Calculated properties

r2SCAN+rVV10 gives initially bare α-quartz SiO2(0001), closed by siloxane bridges, after replacing 0.7 O per nm² by S (A = 1.44 nm² per surface cell) a shift of the vacuum level from the unmodified surface (against the potential deep in the slab) of -0.02 eV. ωB97M-V/SMD//B3LYP-D4 predicts that the third intermediate in the aqueous cleavage of the Si-N bond of Si(NH2)2(OH)-N(SiH3)2 (a cluster model of silicon nitride) by HF with H3PO4 (3 further explicit waters, etchant at 1 mol/L, its parts already together, associative path; at this point: adduct) has a Si-N Wiberg bond order (bond to the leaving group) of 0.62, an intrinsic atomic orbital charge on the central Si of 1.78 e, an intrinsic atomic orbital charge on the leaving N of -1.32 e and a Si-F Wiberg bond order (new bond) of 0.48. r²SCAN gives wurtzite-type GaN with beryllium substituted on 4.17% and silicon on 4.17% of the cation sites (stress-free, Ga44Be2Si2N48 SQS supercell, one configuration, monodomain) (remark: not checked against measurements) a piezoelectric constant e33 of 0.68 C/m², a piezoelectric constant e31 of -0.38 C/m², a piezoelectric constant e15 of -0.25 C/m² and a piezoelectric constant e31,f of a clamped film of -0.54 C/m². harmonic transition-state theory on optB88-vdW//rev-vdW-DF2 predicts that the reaction Ru(dmpd)2* + O* → Ru(CH3C(CH)CHC(CH2)CH3)(dmpd)* + OH* on Ru(0001) (dmpd: 2,4-dimethylpentadienyl) (remark: the same calculation in rev-vdW-DF2 missed its lab check on barriers; a lower path, on which other bonds change too, may exist; the barrier may be far too high, as the path may not begin at the reactant's lowest pose) has a log10 of the forward rate constant in s⁻¹ (200 °C, per site at unit coverages) of -2.3, a log10 of the forward rate constant in s⁻¹ (300 °C, per site at unit coverages) of 0.4 and a log10 of the forward rate constant in s⁻¹ (400 °C, per site at unit coverages) of 2.3. r²SCAN predicts that Hf on Al's site next to a vacancy of O in α-Al2O3 (R-3c) (in its lowest form at each charge) (remark: the spin is unsure; not checked against measurements) has a relaxation volume (charge -1, Fermi level at the valence band top) of 9.7 Å³ and a relaxation volume (charge -1, Fermi level at the conduction band bottom) of 1.7 Å³. r²SCAN predicts that Si substituting for Zr neighboring Hf substituting for Zr in monoclinic ZrO2 (charge 0, C1 symmetry, local vibrational mode: the 2nd highest of 3) (remark: its lab check passed, but had no case like this; the structure may be metastable in r2SCAN; may lie within the host's longitudinal optical band) has a harmonic wavenumber of 854 cm-1 and a harmonic wavenumber (³⁰Si in place of ²⁸Si at the defect's Si) of 850 cm-1. r2SCAN+rVV10 gives a polar o-phase (Pca21) Hf0.5Zr0.5O2 (111) layer between two grounded Rh (111) contacts (6 cation planes thick, ordered alloy, fcc Rh strained to fit the film, abrupt single-domain model, polarization counted from cubic fluorite, with 1/2 O added for each outermost cation at its top interface, polarized toward the top interface, at the interface that the polarization points toward) (remark: not checked against measurements; the film reconstructed here) a distance from the film's outermost cations to the electrode's first plane of 2.93 Å, a buckling of the electrode's first plane of 0.23 Å, a Bader charge of the nearer half of the electrode of 2.55 e/nm², a mean Bader charge of the film's outermost O of -1.20 e and a greatest height of the film's O beyond its outermost cations of 1.34 Å. PBEsol gives a random distribution of Ga on the Al sublattice of NiAl (#221) (6.1 defects per 100 lattice sites, i.e. 12% of the Al sublattice) a shortest distance from Ga to the nearest Ga of 2.89 Å, a shortest distance from Ga to the nearest Al of 2.85 Å, a shortest distance from Ga to the nearest Ni of 2.47 Å, a shortest distance from Al to the nearest Al of 2.84 Å, a shortest distance from Al to the nearest Ni of 2.46 Å and a shortest distance from Ni to the nearest Ni of 2.84 Å. r2SCAN+rVV10 on r2SCAN geometries predicts that one impact of a neutral 15 eV Ar atom on clean MgO(100) surface (incident along the normal, on a line that passes 1.09 Å from O at the top and 1.11 Å from Mg at the top, slab at 0 K, at the moment of the greatest force on the projectile) (remark: not checked against measurements; one trajectory, not a mean) has a potential energy (relative to the slab at rest and the projectile far away) of 7.60 eV. harmonic transition-state theory on rev-vdW-DF2 predicts that the reaction Ir(acac)3* → Ir(CH3C(O)CC(CH3)O)(acac)2* + H* on Ir(111) precovered with 3.7 NH per nm² (1.61 nm² cell, acac: acetylacetonate) (remark: this method missed its lab check on clean surfaces' barriers; the layer has a lower arrangement that the search missed; the layer rearranges into a higher form than its reference, and a lower one may exist; the search may have missed a lower arrangement of the layer; may be too fast, as any rise to the separated fragments isn't counted) has a log10 of the forward rate constant in s⁻¹ (200 °C) of 7.9, a log10 of the forward rate constant in s⁻¹ (300 °C) of 8.9 and a log10 of the forward rate constant in s⁻¹ (400 °C) of 9.6. r2SCAN on r2SCAN+rVV10 geometries predicts that a C atom (bonded to 2 H, C and P) of intact adsorbed BuPO3H2 on adsorbate-free Mo (110) facet (adsorption density 0.65 nm⁻²) has a Bader charge of C (ground state) of -0.67 e. PBEsol predicts that a random distribution of W on the Cu sublattice of Cu (#225) (N_defects/N_sites = 12.0/100) has a density of 10.9 g/cm³ and a volume change from the perfect crystal with as many sites (uncertain by 0.5 points or more) of 5.8 %. optB88-vdW on rev-vdW-DF2 geometries gives an ordered monolayer of the thiol C6HF5S (R-SH → RS* + ½ H2, R = pentafluorophenyl) on clean TiN(100) surface (surface density 2.8 molecules per nm², 1 in each cell) (remark: this kind of calculation missed its lab check; such changes were mostly too negative; noisy by about 0.05 eV) a change in work function on coating of 1.91 eV. DD-PBE0 on HSE06 geometries gives Si substituting for Hf neighboring Sc substituting for Hf in ferroelectric orthorhombic HfO2 (charge 0, spin 1/2, about C1 symmetry, nucleus: O with 1 Si at 1.86 Å and 2 Hf at 2.09 to 2.21 Å, 2.28 Å from the atom with the most spin) (remark: a lower, rearranged state exists; the electron may be partly the host's own) an isotropic ¹⁷O hyperfine coupling a of -37.1 MHz, an axial ¹⁷O hyperfine coupling b (A∥ = a + 2b) of -31.6 MHz, a quadrupole coupling eQVzz/h of ¹⁷O of -2.93 MHz and a net spin on the atom (in its Voronoi cell) of 0.185 electrons. rev-vdW-DF2 gives CH3CH(CH3)NH2 adsorbed on Al/Cu-terminated θ-CuAl2(101) (remark: this method missed its lab check on binding energies) a harmonic free energy of adsorption at 10 Pa (200 °C) of 0.12 eV, a harmonic free energy of adsorption at 10 Pa (300 °C) of 0.37 eV and a harmonic free energy of adsorption at 10 Pa (400 °C) of 0.62 eV. HSE06 gives a Si atom (bonded to 2 H at 1.48 to 1.50 Å, 1 O at 1.65 Å and 1 Ge at 2.38 Å; bonded to the added H; 0.3 Å into the amorphous SiO2 from the Si0.75Ge0.25/SiO2 interface at the channel's lower face) at interstitial H (charge -1; 1.3 Å into the amorphous SiO2 from the Si0.75Ge0.25/SiO2 interface at the channel's lower face) in a stack of HfO2/SiO2 on Si0.75Ge0.25(001) strained to Si (remark: one small model of the interface; the alloy is an ordered stand-in) an intrinsic-atomic-orbital (IAO) charge of Si (ground state) of 0.76 e. r²SCAN gives a Zn atom (neighbours O at 1.93, 1.94, 1.97 and 2.09 Å; nearest metal Zn at 2.97 Å; 2.36 Å from the defect) at interstitial H (charge +1; as a hydroxyl; nearest metals Zn at 2.4 Å, Zn at 2.6 Å, Zn at 2.6 Å, Zn at 2.8 Å and Zn at 2.9 Å) in a-InZnO (In:Zn = 1:5) (remark: such values missed their lab check; a learned potential made the glass; includes a lasting rearrangement of the glass) a quadrupole coupling C_Q of ⁶⁷Zn of 20.0 MHz and a field-gradient asymmetry η of 0.21. PBEsol gives layered hexagonal phase of ZnO with zirconium on 4.17% of the cation sites and a compensating cation-vacancy concentration of 4.17% of those sites, constrained to stay flat (zero pressure, one Zn44Zr2O48 SQS) (remark: not checked against measurements) a lattice constant a of 3.423 Å and a lattice constant c of 4.490 Å. r2SCAN on HSE06 geometries gives Li in an interstitial position neighboring Zn substituting for Ga in β-Ga2O3 (#12) (net charge +1, electron spin 1/2, host Ga site with 4 bonds to O averaging 1.84 Å, symmetry close to C1) a net spin on all the Ga atoms of -0.02 electrons, a net spin on all the Li atoms of 0.00 electrons, a net spin on all the O atoms of 1.02 electrons and a net spin on all the Zn atoms of 0.01 electrons. DD-PBE0 gives oxygen interstitial (O_i) in amorphous In-Ga oxide with In:Ga = 3:1 (where, in charge state 0, a peroxide bond joins an O lying 2.04 Å from Ga and 2.14 Å from In to an O lying 2.16, 2.32 and 2.40 Å from three In atoms, E_F at the conduction band bottom, referenced to half the energy of O2) (remark: a learned potential made the glass; not checked against measurements, and a related check on crystals missed; one site in one model; includes a lasting rearrangement of the glass) a formation energy (charge -2) of -0.69 eV. r²SCAN gives Sb substituting for Ga in CuAu-I ordered In0.5Ga0.5As (#115) (total magnetic moment 0 μB for q = +2 and 1 μB for q = +1) (remark: such energies were too low in their lab check) a vertical photoionization energy (electron release from charge +1) of 0.23 eV and a vertical emission energy if radiative (hole capture at charge +1) of 0.07 eV. r2SCAN molecular dynamics gives one impact of a neutral 35 eV Ar atom on silicon (100) (clean p(2×2) buckled-dimer starting surface, added chlorine coverage 10.2 nm⁻²) (normal incidence, aimed 0.1 Å from the highest Si atom, on a line passing 1.85 Å from an Cl 1.0 Å above the top and 0.10 Å from an Si at the top, slab at 0 K) (remark: one trajectory, not a mean) a greatest depth of the Ar (below the host's highest atom, negative above it) of -1.15 Å, a closest approach of the projectile to any Cl atom of 2.07 Å, a closest approach of the projectile to any Si atom of 1.49 Å, a greatest recoil energy of any of the slab's Si atoms of 10.40 eV and a greatest recoil energy of any of the slab's Cl atoms of 4.92 eV. r²SCAN gives Be migration by the interstitial mechanism in TaSi2 (P6222) a Bader charge of Be (in the lowest state) of 1.31 e, a magnetic moment of Be (in the lowest state) of 0 μB, a relaxation volume (in the lowest state) of 9.2 Å³, a shortest Be-Si distance (in the lowest state) of 2.04 Å and a shortest Be-Ta distance (in the lowest state) of 2.61 Å. r2SCAN+rVV10//rev-vdW-DF2 predicts that SiH3N(C(CH3)(NCH(CH3)2))(CH(CH3)2)* → SiH2N(C(CH3)(NCH(CH3)2))(CH(CH3)2)* + H* on Ni/Si-terminated NiSi(010) (axes b < a < c) (remark: the same calculation in rev-vdW-DF2 missed its lab check; a lower, chelated state may have been missed) has an activation barrier from the adsorbed reactant of 0.05 eV. TASK on r2SCAN geometries predicts that InGaZnO4:As (R3m, 11.1% substitution on the Ga site, [As] = 1.4×10²¹ cm⁻³) (non-SOC calculation, crystal with distinct Ga and Zn layers, ordered array of charge-neutral dopants, local symmetry C_s, undoped lattice constants from r2SCAN) (remark: not checked against measurements; another form is close in energy, and other methods may prefer it; the conduction band edge is ill-defined) has a shift on doping of the lowest level into which the conduction band edge splits of -1.572 eV, a spectral weight of the lowest level into which the conduction band edge splits of 31 %, a shift on doping of the second-lowest level into which the conduction band edge splits of 0.503 eV and a spectral weight of the second-lowest level into which the conduction band edge splits of 67 %. RPBE//rev-vdW-DF2 gives the elementary step SiF3* → SiF2* + F* on the Si-terminated ZrSi2(021) surface, axes c < a < b (remark: not checked against measurements) a reaction energy (each species adsorbed separately) of 0.03 eV. LDA predicts that polar orthorhombic (Pca21) HfO2 with In on 6.25% of the cation sites and compensating vacancies on 1.56% of the O sites ((001) film at -2% biaxial strain, one quasi-random Hf30In2O63 cell, uniform polarization reversal through the tetragonal structure) (remark: not checked against measurements) has a switching barrier of 55.5 meV per formula unit, an energy of the reversed state relative to the start, with the dopants left in place of -3.0 meV per formula unit and a spontaneous polarization (half the charge switched along c) of 57.5 μC/cm². rev-vdW-DF2 predicts that the reaction CHCHCHCHCH* + O* → CHCHCHCHC* + OH* on the Pt(111) surface has a C-H distance in the transition state (breaking bond) of 1.39 Å, a H-O distance in the transition state (forming bond) of 1.26 Å, a magnitude of the transition state's imaginary frequency (rigid slab) of 1511 cm-1, a net Bader charge on the adsorbate in the transition state of -0.64 e and a zero-point correction to the forward barrier of -0.14 eV. HSE06 predicts that B substituting for Si neighboring Al substituting for Si in 3C-SiC (#216) (3C polytype, charge -1, spin 1/2, about Cs symmetry, nucleus: B with 4 C at 1.69 to 1.86 Å, part of the defect, 1.69 Å from the atom with the most spin) (remark: in a test radical the isotropic part was over 25% off the all-electron value) has an isotropic ¹¹B hyperfine coupling a of -20.8 MHz and an axial ¹¹B hyperfine coupling b (A∥ = a + 2b) of 2.24 MHz. PBE0-D3(BJ)/SMD//B3LYP-D4 predicts that the breaking of the Hf-O bond in a cluster model of HfO2, Hf(OH)3-OHf(OH)3, on reaction with H3PO4 in the aqueous phase (with 1 additional explicit H₂O, etchant 1 mol/L, path beginning with the incoming ligand binding to the metal) (remark: this method missed its lab check; includes the metal's uptake of water; the metal may hold too few waters; forms with a further bridge, which can be much lower, were left out) has a Gibbs energy of the reactant complex relative to the separated reactants (25 °C) of -52.2 kJ/mol, a Gibbs energy of the first intermediate relative to the separated reactants (with the bond whole and a new group other than water on the metal, 25 °C) of -96.7 kJ/mol, a Gibbs energy of the second transition state relative to the separated reactants (H transfer, 25 °C) of -79.3 kJ/mol, a Gibbs energy of the second intermediate relative to the separated reactants (with the bond whole and a new group other than water on the metal, 25 °C) of -92.7 kJ/mol, a Gibbs energy of the third transition state relative to the separated reactants (Hf-O forms, 25 °C) of -73.9 kJ/mol and a Gibbs energy of the third intermediate relative to the separated reactants (with the bond whole and a new group other than water on the metal, 25 °C) of -95.2 kJ/mol. RPBE at r2SCAN's lattice gives Si substituting for Zn neighboring Ag substituting for Zn in ZnO (charge +1, C1 symmetry, local vibrational mode: the 3rd highest of 5) (remark: its lab check passed, but had no case like this) a harmonic wavenumber of 814 cm-1. harmonic transition-state theory on r2SCAN+rVV10//rev-vdW-DF2 predicts that the reaction AlFI* → AlI* + F* on Al-terminated Ni2Al3(10-11) (remark: the same calculation in rev-vdW-DF2 missed its lab check on barriers) has a log10 of the forward rate constant in s⁻¹ (200 °C) of 9.7, a log10 of the forward rate constant in s⁻¹ (300 °C) of 10.1, a log10 of the forward rate constant in s⁻¹ (400 °C) of 10.4 and a log10 of the backward rate constant in s⁻¹ (300 °C, per site at unit coverages) of 7.0.